## orthorhombic Na2ZnH4 (sodium zinc hydride) in Fddd
r²SCAN results
net moment: 0.0 μB/atom

## hexagonal LaPtP (lanthanum platinum phosphide) in P63/mmc
r²SCAN results
net moment: 0.0 μB/atom

## cubic Mg-Co-Sn compound MgCo2Sn in Fm-3m
GGA-PBE results
largest atomic moment: 0.51 μB
magnetisation: 0.00 T
size of the spin polarisation at Fermi level: 0.0 %
lead of parallel spins over the best other order: -13 meV per magnetic atom

## trigonal PbPd2O6 (lead palladium oxide) in P-31m
an optimally tuned hybrid (PBE-based, with a spin-orbit correction) results
calculated excess of the least direct gap over the band gap, by the optimally tuned hybrid: 0.41 eV